DFT results

Formula & Space group & System & Method & Density of states at the Fermi level [states/eV per atom] & Spin polarisation near the Fermi level [%] & Largest spin moment on one atom [μB] & Energy relative to the unstrained cell [meV/atom] & Mean in-plane stress, positive in tension [GPa] \\
\hline
WVS2Te2 & #156 & +4.5% biaxial strain in the (0001) plane & PBE+D3(BJ) & 0.435 & -72.50 & 0.677 & 46.04 & 7.705 \\